DFT results

## ZrY2N2 (space group R-3m, rhombohedral)
optB88-vdW results
density of states N(E) averaged over approximately EF ± 0.2 eV: 0.446 states/eV per atom

## Zr3HfC (space group Pm-3m, cubic)
SCAN results
density of states N(E) averaged over approximately EF ± 0.2 eV: 1.104 states/eV per atom

## ordered Hf0.25Ti0.75 (space group Cmcm, orthorhombic)
r²SCAN+SOC results
density of states N(E) averaged over approximately EF ± 0.2 eV: 0.927 states/eV per atom

## Ta3Pt (space group Pm-3n)
r2SCAN results
density of states N(E) averaged over approximately EF ± 0.2 eV: 1.176 states/eV per atom